r2SCAN run on tetragonal MnPt12Ga3 (P4/mmm) finished: states at the Fermi level = 0.76 per eV per atom
r2SCAN run on LaMg3Cu8 (R3m) finished: states at the Fermi level = 0.60 per eV per atom
r2SCAN run on tetragonal Fe2Pt3Cu (P4/mmm) finished: states at the Fermi level = 0.60 per eV per atom
r2SCAN run on rhombohedral FeIr2Al4 (R-3m) finished: states at the Fermi level = 0.35 per eV per atom
r²SCAN+rVV10 run on La4SiSe2S (P2/m) finished: states at the Fermi level = 0.41 per eV per atom
r2SCAN run on monoclinic CoPd2 (C2/m) finished: states at the Fermi level = 0.71 per eV per atom
r²SCAN+U run on LaCu3Ni4O12 (Im-3) finished: states at the Fermi level = 0.18 per eV per atom
r2SCAN run on triclinic Sr2CdTcO6 (P-1) finished: states at the Fermi level = 0.15 per eV per atom